Computed values

GaZr₂N [R-3m] / MS1 / V/N 16.0 A^3/atom
Ga₂Au₂HfBa [P-6m2] / r2SCAN meta-GGA / V/N 22.8 A^3/atom
SbSeCl [R-3m] / HSE06+D3 / V/N 28.8 A^3/atom
SiGe₂ [C222₁] / PET-OMAD-S (machine-learned potential) / V/N 19.2 A^3/atom